Task: estimate the ωB97M-V//ωB97X-D3(BJ) result for gaseous BH2Br (name: bromoborane).
Answer: cation energy change on optimisation from the neutral molecule's geometry -0.01 eV and anion relaxation energy (E_relaxed − E_neutral geometry) -0.14 eV

Q: What does r2SCAN meta-GGA give for an In atom (bonded to 5 O; 2.80 Å from the defect) at interstitial H (charge -1; as H on metal; nearest metals In at 2.0 Å, In at 2.0 Å, In at 2.8 Å, In at 2.9 Å and In at 3.0 Å) in amorphous In-Ga-Zn-O (In:Ga:Zn = 3:1:1) (remark: not checked against measurements; a learned potential made the glass; usually not the lowest form at this charge; includes a lasting rearrangement of the glass; without the cell's charged background, about 0.2 eV higher per unit of positive charge; with the core hole its sign may differ)?
A: The initial-state In 1s binding energy relative to the average for indium in the defect-free film is -0.08 eV and the initial-state chemical shift of the In 1s XPS binding energy from the same atom's defect-free value is -0.28 eV.

Q: What does r2SCAN-D4//ωB97X-D3(BJ) give for gaseous Hf(SiH3)Cl3 (name: trichloro(silyl)hafnium) (remark: not checked against measurements)?
A: The ionisation energy (vertical) is 9.51 eV, the adiabatic ionisation potential (AIP) is 8.82 eV, the vertical electron affinity is 1.00 eV, the adiabatic EA is 1.34 eV and the vertical photodetachment energy of the anion is 2.01 eV.

Task: estimate the HSE06 (relaxed in HSE06) result for oxygen interstitial in low-density a-InGaZnO4 with a density of 4.75 g cm⁻³ (site giving a peroxo group in the 0 state, bound through one O to two In at 2.17 and 2.25 Å and through the other to Zn at 2.09 Å and In at 2.16 Å, EF at the CB edge, μ_O taken from ½O2) (remark: a learned potential made the glass; not checked against measurements, and a related check on crystals missed; one site in one model; includes a lasting rearrangement of the glass).
Answer: energy of formation for charge state -1 -0.10 eV and energy of formation for charge state -2 -1.58 eV

Task: estimate the HSE06 (partly with r2SCAN force constants) + T-matrix and Boltzmann transport result for B_i in Ge (germanium) (1E20 defects/cc, defect charge +1, free-carrier scattering off) (remark: the same calculation in r2SCAN missed its lab check on dopants that give free carriers; from a small supercell, whose images affect the defect strongly).
Answer: lattice thermal conductivity at 300 K with a boundary scattering length of 20 nm 6.41 W/(m K), lattice thermal conductivity at 300 K with a boundary scattering length of 100 nm 12.2 W/(m K) and lattice thermal conductivity at 300 K with a boundary scattering length of 1000 nm 22.9 W/(m K)

Q: What does r2SCAN+rVV10 give for GaN (wurtzite), Mg content 6.25% and Mo content 2.08% of cation sites (stress-free, Ga44Mg3MoN48 SQS supercell, one configuration)?
A: The effective coordination of N atoms is 3.9 and the average bond distance of N to its bonded neighbors is 1.948 Å.

Task: estimate the DFT (PBEsol) result for a single Cu adatom on Cu(111) with 25% of the surface-layer atoms replaced by Mo (remark: the same calculation in r2SCAN+rVV10 missed its lab check on metal adatoms; the added element's arrangement is assumed).
Answer: adatom adsorption energy, E_ads = E(slab+atom) − E(slab) − E(atom) -3.271 eV

Task: estimate the transition-state theory on optB88-vdW//r2SCAN+rVV10 result for the reaction N-H* + Hf(OiPr)4 → N-Hf(OiPr)3* + iPrOH (Hf(OiPr)4 = tetraisopropoxohafnium) at a full inhibitor layer of acetylacetone (enol) (bound by Hacac + NH2* → C5H7O2* + NH3; 3.4 per nm²) on amorphous Si3N4 with 4.3 NH2 and 4.3 NH per nm² (1.16 nm² cell, gas at 10 Pa) (remark: not checked against measurements; from a constrained structure, not a true saddle; its edge-sharing tetrahedra may be unusually reactive; one patch of a glass that a learned potential made; the slab has a lower form; with estimated vibrations).
Answer: log10 of the reactive sticking probability at 250 °C -48.5